Calculated properties

compound	case	method	remark	result
BaTiO$_{3}$ perovskite	(110) film clamped to the lattice of SrRuO3, space group Amm2, pseudocubic axes a ≤ b, single domain at 0 K and fixed strain	DFT-LDA	the same calculation in r2SCAN+rVV10 missed its lab check; the field probably drives it into or near another form; the cell is polar, so this may be a frozen ferroelectric's response	out-of-plane dielectric constant between fields of ±1 MV/cm 77.3; field-induced polarization perpendicular to the film at 1 MV/cm, for the stiffer field polarity 4.81 μC/cm2; out-of-plane energy storage density at 1 MV/cm (stiffer polarity) 2.24 J/cm³
perovskite-phase SrHfO$_{3}$ with Ca occupying 2 of the Sr sites in 8 formula units	one quasi-random cell, stress-free, space group P21/m, pseudocubic axes a ≤ b ≤ c, single domain at 0 K and fixed strain	r²SCAN+rVV10 with PBEsol's Born charges and ε∞	not checked against measurements	effective dielectric constant along the b axis over a ±1 MV/cm field range 29.9; electric-field-induced polarisation in the b direction under 1 MV/cm 2.56 μC/cm2; stored energy density at 1 MV/cm along the b axis 1.28 J/cm³
layered Ruddlesden-Popper perovskite Sr$_{2}$SnO$_{4}$	stress-free, space group P42/ncm, the ideal Ruddlesden-Popper cell's axes a ≤ b, single domain at 0 K and fixed strain	r²SCAN+rVV10 with PBEsol's Born charges and ε∞	not checked against measurements	effective dielectric constant along the b axis over a ±1 MV/cm field range 16.5; electric-field-induced polarisation in the b direction under 1 MV/cm 1.37 μC/cm2; stored energy density at 1 MV/cm along the b axis 0.69 J/cm³
Gd-doped anatase TiO$_{2}$ with 2 Gd substituting for Ti and 1 oxygen vacancy per 8 formula units	lowest arrangement found, stress-free, space group P1, the ideal anatase cell's axes a ≤ b, single domain at 0 K and fixed strain	DFT (PBEsol)	the same calculation in r2SCAN+rVV10 missed its lab check; the anatase cell is probably only metastable; the anatase cell is partly reconstructed	secant permittivity along c between ±1 MV/cm 23.8; field-induced polarisation along c at 1 MV/cm, stiffer sense 2.01 μC/cm2; stored energy density U for a 1 MV/cm field in the less polarizable sense of the c axis 1.00 J/cm³; induced dipole moment per unit volume at 1 MV/cm along +c or −c, whichever is dielectrically softer 2.03 μC/cm2; W$_{st}$ at 1 MV/cm (field along the softer of ±c) 1.01 J/cm³
perovskite-phase SrTiO$_{3}$ with Zr occupying 1 of the Ti sites in 4 formula units	(001) film clamped to the lattice of SrVO3, space group P4, pseudocubic axes a ≤ b, single domain at 0 K and fixed strain	DFT-LDA	the same calculation in r2SCAN+rVV10 missed its lab check; for one orientation of the dopants; the cell is polar, so this may be a frozen ferroelectric's response; omits the quantum motion that keeps real SrTiO3 non-polar	out-of-plane dielectric constant between fields of ±1 MV/cm 39.9; field-induced polarization perpendicular to the film at 1 MV/cm, for the stiffer field polarity 3.28 μC/cm2; out-of-plane energy storage density at 1 MV/cm (stiffer polarity) 1.61 J/cm³
anatase TiO2 with 1 Sc for Ti and 1 V for Ti in 8 formula units	lowest arrangement found, stress-free, space group P-42m, the ideal anatase cell's axes a ≤ b, single domain at 0 K and fixed strain	DFT-LDA	the same calculation in r2SCAN+rVV10 missed its lab check	effective dielectric constant along the b axis over a ±1 MV/cm field range 50.7; electric-field-induced polarisation in the b direction under 1 MV/cm 4.40 μC/cm2; stored energy density at 1 MV/cm along the b axis 2.19 J/cm³
rutile TiO2 with 2 La for Ti and 1 O vacancy in 8 formula units	lowest arrangement found, (001) film at +2% biaxial strain, space group P1, the ideal rutile cell's axes a ≤ b, single domain at 0 K and fixed strain	DFT (PBEsol)	the same calculation in r2SCAN+rVV10 missed its lab check; the rutile cell is partly reconstructed; the cell is polar, so this may be a frozen ferroelectric's response; undoped rutile TiO2 comes out much too soft	out-of-plane dielectric constant between fields of ±1 MV/cm 33.2; field-induced polarization perpendicular to the film at 1 MV/cm, for the stiffer field polarity 2.80 μC/cm2; out-of-plane energy storage density at 1 MV/cm (stiffer polarity) 1.39 J/cm³
(Al + F)-doped rutile TiO$_{2}$ (8-f.u. cell, 1 Ti replaced with Al, 1 O replaced with F)	lowest arrangement found, (110) film clamped to the lattice of SnO2, space group P1, the ideal rutile cell's axes a ≤ b, single domain at 0 K and fixed strain	DFT-LDA	the same calculation in r2SCAN+rVV10 missed its lab check; the cell is polar, so this may be a frozen ferroelectric's response; undoped rutile TiO2 comes out much too soft	out-of-plane dielectric constant between fields of ±1 MV/cm 37.4; field-induced polarization perpendicular to the film at 1 MV/cm, for the stiffer field polarity 3.11 μC/cm2; out-of-plane energy storage density at 1 MV/cm (stiffer polarity) 1.54 J/cm³
rutile-structured TiO$_{2}$ with 2 aluminum substituted for titanium and 1 missing oxygen atom per 8 formula units	lowest arrangement found, (110) film at +2% biaxial strain, space group Cm, the ideal rutile cell's axes a ≤ b, single domain at 0 K and fixed strain	DFT-LDA	the same calculation in r2SCAN+rVV10 missed its lab check; the field probably drives it into or near another form; the cell is polar, so this may be a frozen ferroelectric's response; undoped rutile TiO2 comes out much too soft	out-of-plane dielectric constant between fields of ±1 MV/cm 134; field-induced polarization perpendicular to the film at 1 MV/cm, for the stiffer field polarity 3.80 μC/cm2; out-of-plane energy storage density at 1 MV/cm (stiffer polarity) 1.80 J/cm³
anatase TiO$_{2}$:Ga,Sb (1 Ga and 1 Sb at Ti sites, 8-formula-unit cell)	lowest arrangement found, stress-free, space group P-42m, the ideal anatase cell's axes a ≤ b, single domain at 0 K and fixed strain	r²SCAN+rVV10 with PBEsol's Born charges and ε∞	this method missed its lab check	effective dielectric constant along the b axis over a ±1 MV/cm field range 40.6; electric-field-induced polarisation in the b direction under 1 MV/cm 3.51 μC/cm2; stored energy density at 1 MV/cm along the b axis 1.75 J/cm³
perovskite SrTiO3	(001) film clamped to the lattice of SrMoO3, space group Ima2, pseudocubic axes a ≤ b, single domain at 0 K and fixed strain	DFT (PBEsol)	the same calculation in r2SCAN+rVV10 missed its lab check; the cell is polar, so this may be a frozen ferroelectric's response; omits the quantum motion that keeps real SrTiO3 non-polar	out-of-plane dielectric constant between fields of ±1 MV/cm 124; out-of-plane induced polarization at 1 MV/cm 10.91 μC/cm2; energy-storage density W at 1 MV/cm normal to the film 5.05 J/cm³
perovskite SrTiO3 with 3 Ba for Sr in 4 formula units	lowest arrangement found, (001) film clamped to the lattice of LaNiO3, space group P4mm, pseudocubic axes a ≤ b, single domain at 0 K and fixed strain	r²SCAN+rVV10 with PBEsol's Born charges and ε∞	this method missed its lab check; for one orientation of the dopants; the cell is polar, so this may be a frozen ferroelectric's response; omits the quantum motion that keeps real SrTiO3 non-polar	out-of-plane dielectric constant between fields of ±1 MV/cm 17.6; field-induced polarization perpendicular to the film at 1 MV/cm, for the stiffer field polarity 1.46 μC/cm2; out-of-plane energy storage density at 1 MV/cm (stiffer polarity) 0.72 J/cm³
perovskite SrTiO3 with 1 La for Sr and 1 Na for Sr in 4 formula units	lowest arrangement found, stress-free, space group Amm2, pseudocubic axes a ≤ b ≤ c, single domain at 0 K and fixed strain	DFT-LDA	the same calculation in r2SCAN+rVV10 missed its lab check; functionals disagree on how polar it is; the soft mode is very sensitive to the pseudopotentials; the cell is polar, so this may be a frozen ferroelectric's response; omits the quantum motion that keeps real SrTiO3 non-polar	effective dielectric constant along the b axis over a ±1 MV/cm field range 180; electric-field-induced polarisation in the b direction under 1 MV/cm 15.86 μC/cm2; stored energy density at 1 MV/cm along the b axis 6.20 J/cm³
Al-doped rutile TiO$_{2}$ with 1 Al replacing Ti and 1 interstitial H per 8 formula units	lowest arrangement found, (110) film at 0% biaxial strain, space group P1, the ideal rutile cell's axes a ≤ b, single domain at 0 K and fixed strain	DFT (PBEsol)	the same calculation in r2SCAN+rVV10 missed its lab check; seems to include a switch that may be irreversible; the cell is polar, so this may be a frozen ferroelectric's response; undoped rutile TiO2 comes out much too soft	out-of-plane dielectric constant between fields of ±1 MV/cm 151; field-induced polarization perpendicular to the film at 1 MV/cm, for the stiffer field polarity 6.89 μC/cm2; out-of-plane energy storage density at 1 MV/cm (stiffer polarity) 3.25 J/cm³
perovskite-phase SrTiO$_{3}$ with Zr occupying 1 of the Ti sites in 4 formula units	(001) film at 0% biaxial strain, space group P1, pseudocubic axes a ≤ b, single domain at 0 K and fixed strain	DFT-LDA	the same calculation in r2SCAN+rVV10 missed its lab check; for one orientation of the dopants; the cell is polar, so this may be a frozen ferroelectric's response; its symmetry isn't settled; omits the quantum motion that keeps real SrTiO3 non-polar	out-of-plane dielectric constant between fields of ±1 MV/cm 69.9; field-induced polarization perpendicular to the film at 1 MV/cm, for the stiffer field polarity 4.61 μC/cm2; out-of-plane energy storage density at 1 MV/cm (stiffer polarity) 2.22 J/cm³
perovskite SrHfO$_{3}$ supercell of 8 formula units with 1 Hf replaced by Sc and another 1 by Ta	lowest arrangement found, stress-free, space group P-1, pseudocubic axes a ≤ b ≤ c, single domain at 0 K and fixed strain	DFT-LDA	not checked against measurements	effective dielectric constant along the b axis over a ±1 MV/cm field range 30.3; electric-field-induced polarisation in the b direction under 1 MV/cm 2.60 μC/cm2; stored energy density at 1 MV/cm along the b axis 1.30 J/cm³